Simulation summary

Crystal	Case	Method	Remark	Result
CoCp(CO)2 adsorbed on Si(111), with one CH3 on each top Si atom	molecular adsorption, coverage 0.87 nm⁻²	r2SCAN+rVV10	-	surface preparation energy (distortion to the adsorption geometry) 0.00 eV; molecular deformation energy on adsorption 0.00 eV; ΔE<sub>int</sub> of the deformed adsorbate and slab -0.43 eV; E<sub>c</sub>^nl contribution to E<sub>ads</sub> -0.30 eV
MgCp2 adsorbed on bare Ti(0001)	coverage 0.84 per nm², intact	r2SCAN+rVV10	the slab's magnetism is unchecked; the slab's magnetism is probably much exaggerated; at best metastable, as a reacted form is lower in r2SCAN+rVV10	surface preparation energy (distortion to the adsorption geometry) 0.54 eV; molecular deformation energy on adsorption 4.51 eV; ΔE<sub>int</sub> of the deformed adsorbate and slab -8.17 eV; E<sub>c</sub>^nl contribution to E<sub>ads</sub> -0.68 eV
RuCp2 adsorbed on GaN(10-10), with one OH on each top Ga and one H on each top N	coverage 1.01 per nm², intact	r2SCAN+rVV10	-	surface preparation energy (distortion to the adsorption geometry) 0.09 eV; molecular deformation energy on adsorption 0.01 eV; ΔE<sub>int</sub> of the deformed adsorbate and slab -0.72 eV; E<sub>c</sub>^nl contribution to E<sub>ads</sub> -0.47 eV
SiH<sub>2</sub>Cl<sub>2</sub> adsorption on the pristine 2×1 diamond(100) surface with symmetric dimers	molecular adsorption, coverage 0.99 nm⁻²	r2SCAN+rVV10	a lower magnetic state wasn't used; at best metastable, as a reacted form is lower in r2SCAN+rVV10	surface preparation energy (distortion to the adsorption geometry) 0.00 eV; molecular deformation energy on adsorption 0.00 eV; ΔE<sub>int</sub> of the deformed adsorbate and slab -0.41 eV; E<sub>c</sub>^nl contribution to E<sub>ads</sub> -0.31 eV; adsorption ΔZPE 0.01 eV; harmonic wavenumber of the highest-frequency adsorbate mode 2286 cm⁻¹
ZnEt2 adsorbed on bare β-Si3N4(10-10)	molecular adsorption, coverage 0.76 nm⁻²	r2SCAN+rVV10	at best metastable, as a reacted form is lower in r2SCAN+rVV10	surface preparation energy (distortion to the adsorption geometry) 0.83 eV; molecular deformation energy on adsorption 1.62 eV; ΔE<sub>int</sub> of the deformed adsorbate and slab -4.14 eV; E<sub>c</sub>^nl contribution to E<sub>ads</sub> -0.46 eV
RuO<sub>4</sub> on the α-cristobalite SiO<sub>2</sub>(101) facet with 4.9 F atoms per nm²	molecular adsorption, coverage 0.61 nm⁻²	r2SCAN+rVV10	-	surface preparation energy (distortion to the adsorption geometry) 0.01 eV; molecular deformation energy on adsorption 0.00 eV; ΔE<sub>int</sub> of the deformed adsorbate and slab -0.39 eV; E<sub>c</sub>^nl contribution to E<sub>ads</sub> -0.21 eV; adsorption ΔZPE 0.01 eV; harmonic wavenumber of the highest-frequency adsorbate mode 989 cm⁻¹
SiHMe3 adsorbed on amorphous Al2O3 with 7.2 F per nm²	molecular adsorption, coverage 0.90 nm⁻²	r2SCAN+rVV10	one small patch, and a learned potential made the glass; the surface is metastable, as it has a lower form	surface preparation energy (distortion to the adsorption geometry) 0.22 eV; molecular deformation energy on adsorption 0.11 eV; ΔE<sub>int</sub> of the deformed adsorbate and slab -1.24 eV; E<sub>c</sub>^nl contribution to E<sub>ads</sub> -0.26 eV
SiH3(NEt2) adsorbed on bare monoclinic ZrO2(-111)	molecular adsorption, coverage 0.75 nm⁻²	r2SCAN+rVV10	-	surface preparation energy (distortion to the adsorption geometry) 1.17 eV; molecular deformation energy on adsorption 2.32 eV; ΔE<sub>int</sub> of the deformed adsorbate and slab -5.26 eV; E<sub>c</sub>^nl contribution to E<sub>ads</sub> -0.64 eV
SiMe3Cl adsorbed on fluorinated bixbyite In2O3(111), with 10.1 F per nm²	molecular adsorption, coverage 0.56 nm⁻²	r2SCAN+rVV10	one of several forms of this termination; at best metastable, as a reacted form is lower in r2SCAN+rVV10	surface preparation energy (distortion to the adsorption geometry) 0.22 eV; molecular deformation energy on adsorption 0.11 eV; ΔE<sub>int</sub> of the deformed adsorbate and slab -1.25 eV; E<sub>c</sub>^nl contribution to E<sub>ads</sub> -0.39 eV
adsorbed MeCpPtMe3 on an adsorbate-free Pd(111) surface	molecular adsorption, coverage 0.95 nm⁻²	r2SCAN+rVV10	-	surface preparation energy (distortion to the adsorption geometry) 0.06 eV; molecular deformation energy on adsorption 0.45 eV; ΔE<sub>int</sub> of the deformed adsorbate and slab -2.10 eV; E<sub>c</sub>^nl contribution to E<sub>ads</sub> -0.78 eV
HNMe2 adsorbed on 4H-SiC(000-1), with one H on each top C atom	molecular adsorption, coverage 1.02 nm⁻²	r2SCAN+rVV10	-	surface preparation energy (distortion to the adsorption geometry) 0.00 eV; molecular deformation energy on adsorption 0.00 eV; ΔE<sub>int</sub> of the deformed adsorbate and slab -0.31 eV; E<sub>c</sub>^nl contribution to E<sub>ads</sub> -0.21 eV
GaMe3 adsorbed on bare Ru(10-10)	coverage 1.09 per nm², intact	r2SCAN+rVV10	at best metastable, as a reacted form is lower in r2SCAN+rVV10	surface preparation energy (distortion to the adsorption geometry) 0.04 eV; molecular deformation energy on adsorption 0.17 eV; ΔE<sub>int</sub> of the deformed adsorbate and slab -1.26 eV; E<sub>c</sub>^nl contribution to E<sub>ads</sub> -0.44 eV